Calculated properties

Compound & System & Method & Remark & Mean nearest-neighbour distance of calcium [Å] & Ca offset from the regular lattice position [Å] & Average first-shell distance around the replaced atom in the undoped lattice [Å] \\
\hline
Ca-doped InAs (F-43m, 6.25% of In sites substituted, 1.1×10²¹ cm⁻³) & periodic array of neutral dopants, at the undoped r2SCAN+rVV10 lattice, site symmetry -43m & r2SCAN meta-GGA & not checked against measurements & 2.786 & 0.00 & 2.634 \\